According to DFT (r2SCAN), Y3Ni2B2N3 in I4/mmm has an E_form of -1.36 eV per atom.

According to VASP (PBEsol with hybrid band edges), 700 °C-grown GaAs + 50% GaSb alloy (anion share 0.5, Mg dopant at 10^16.6 atoms/cm³) has a decimal logarithm of the hole number density per cubic centimetre of 16.75, a log10 of the solubility limit in cm⁻³ of 18.90 and a chemical-potential supersaturation of -0.747 eV.

At the a learned potential, on a structure that the potential relaxed and DFT didn't level, W2ReSi2 in I4/mmm shows a volume of the MLFF-optimized structure without DFT optimization of 14.07 A^3/atom, a MLIP formation energy (MLIP-relaxed structure, no DFT relaxation) of -0.098 eV per atom and a ML-potential decomposition energy (negative if stable, structure relaxed by the potential and not by DFT) of 135 meV atom⁻¹.

According to PBE barriers and bonds in kinetic Monte Carlo, Ag grown on Pd(100) at 252 K with a deposition rate of 0.01 ML/s has a log10(island count per cm2) of 12.66 and a proportion of seed left uncovered after 1 monolayers of 11.9 %.